Computed values

LiAgSc2S4 (I-4) / PET-MAD-S 1.6 (machine-learned potential) / lowest optical-branch frequency at the BZ center (negative for an imaginary mode): 53.45 cm-1